Simulation summary

Within r2SCAN ΔSCF on r2SCAN+rVV10 geometries, a surface Rh atom (bonded to 9 Rh, and to 2 C of the adsorbate; 0.2 Å above the adsorbate-free surface's top heavy atom; one of 2 alike) beside reacted dicobalt hexacarbonyl tert-butylacetylene (split into C10H10Co2O4 (on Rh) and 2 × CO (on Rh)) on clean (111) surface of rhodium (1.01 nm⁻² coverage) (remark: its lab check passed, but had no case like this; other products may be lower) is found to have a Rh 3d5/2 core-level binding energy (CLBE, Fermi-level reference, aligned to one measured peak) of 307.00 eV, a Rh 3d5/2 CLS relative to the substrate component of -0.22 eV, a ΔBE_initial(Rh 3d5/2) vs. substrate peak of -0.45 eV and a final-state component of the Rh 3d5/2 CLS (referenced to the substrate line) of 0.23 eV.